DFT results

We ran rev-vdW-DF2 on RuO(CH2CHCHCH2)(a) → Ru(CH2CHCHCH2)(a) + O(a) on the Ru(10-15) facet (remark: this method missed its lab check; a bond is so stretched that an adsorbate may be little more than its pieces) and found that its barrier height from the adsorbed reactant to the transition state is 0.27 eV.

We ran optB88-vdW//rev-vdW-DF2 on the decomposition of MoNBr3* to MoBr3* + N* on the Mo/N-terminated (001) surface of β-Mo2N (remark: the same calculation in rev-vdW-DF2 missed its lab check; the barrier may be far too high, as the path may not begin at the reactant's lowest pose; a reactant or product has no intact minimum) and found that its barrier height from the adsorbed reactant to the transition state is 1.51 eV.

When SiF3CH3* → SiF2CH3* + F* on the Si-terminated tetragonal WSi2(112) surface is calculated with RPBE//rev-vdW-DF2 (remark: the reactant is unbound in this method, so this means little), the barrier height from the adsorbed reactant to the transition state is 1.29 eV.

When the reaction SiH* → H* + Si* on Ir(111) is calculated with RPBE//rev-vdW-DF2 (remark: the saddle is mainly another motion than the bond's breaking), the barrier height from the adsorbed reactant to the transition state is 0.75 eV.

When the reaction HCOOH* → HCOO* + H* on Rh(111) precovered with 1.9 (Cp) per nm² (1.57 nm² cell) is calculated with optB88-vdW//rev-vdW-DF2 (remark: the same calculation in rev-vdW-DF2 missed its lab check on clean surfaces' barriers; an adsorbed state may be short-lived), the barrier height from the adsorbed reactant to the transition state is 0.22 eV.

We ran RPBE//rev-vdW-DF2 on dissociation of adsorbed cyclo[CH2CH2CH2CH2CH2CH] into cyclo[CH2CH2CH2CH2CHCH]* and H* on W(110) and found that its barrier height from the adsorbed reactant to the transition state is 0.45 eV.

When the elementary step Mo(N(CH3)2)4* → Mo(CH3NCH2)(N(CH3)2)3* + H* on the Si-covered Mo(110) surface (11.4 Si atoms nm⁻²) (A = 1.75 nm²) is calculated with RPBE//rev-vdW-DF2 (remark: includes a transfer of charge that depends on the cell, and is probably overstated), the barrier height from the adsorbed reactant to the transition state is 1.34 eV.

We ran optB88-vdW//rev-vdW-DF2 on the reaction Sc(MeCp)* → Sc* + (MeCp)* on Al/Sc-terminated Al3Sc(111) (remark: the same calculation in rev-vdW-DF2 missed its lab check; a much lower path may exist; DFT didn't follow the whole path) and found that its barrier height from the adsorbed reactant to the transition state is 2.04 eV.

We ran optB88-vdW//rev-vdW-DF2 on the reaction Al(N(CH3)3)* → Al* + N(CH3)3* on Al-terminated Al3Ti(110) (remark: the same calculation in rev-vdW-DF2 missed its lab check) and found that its barrier height from the adsorbed reactant to the transition state is 0.48 eV.

We ran RPBE//rev-vdW-DF2 on the reaction Ru(acac)3* → Ru(CH3C(O)CC(CH3)O)(acac)2* + H* on Ru/Si-terminated CsCl-type RuSi(110) (acac: acetylacetonate) (remark: the barrier may be too low, as DFT didn't follow the whole path; the reactant is unbound in this method, so this means little) and found that its barrier height from the adsorbed reactant to the transition state is 0.88 eV.

When the dissociation of adsorbed Ir(CH3NC(CH3)NCH2) into adsorbed Ir and adsorbed CH3NC(CH3)NCH2 on Al/Ir-terminated IrAl(110) is calculated with rev-vdW-DF2 (remark: this method missed its lab check; the barrier may be too low, as DFT didn't follow the whole path), the barrier height from the adsorbed reactant to the transition state is 0.95 eV.

We ran r²SCAN+rVV10//rev-vdW-DF2 on the reaction CH2OH* → CHOH* + H* on Cu(111) (remark: the same calculation in rev-vdW-DF2 missed its lab check) and found that its barrier height from the adsorbed reactant to the transition state is 0.91 eV.

When surface-mediated loss of the P(CH3)3 ligand, Cu(P(CH3)3)* → Cu* + P(CH3)3*, on Al-terminated θ-CuAl2(001) is calculated with RPBE//rev-vdW-DF2, the barrier height from the adsorbed reactant to the transition state is 0.92 eV.

When the reaction SiHF3* → SiHF2* + F* on Si-terminated NbSi2(10-12) is calculated with optB88-vdW//rev-vdW-DF2 (remark: the same calculation in rev-vdW-DF2 missed its lab check), the barrier height from the adsorbed reactant to the transition state is 0.39 eV and the transition-state energy relative to the gas-phase reactant is 0.08 eV.

We ran r²SCAN+rVV10//rev-vdW-DF2 on the reaction CNH* → CN* + H* on Mo/Si-terminated tetragonal MoSi2(110) (remark: the same calculation in rev-vdW-DF2 missed its lab check) and found that its barrier height from the adsorbed reactant to the transition state is 1.26 eV.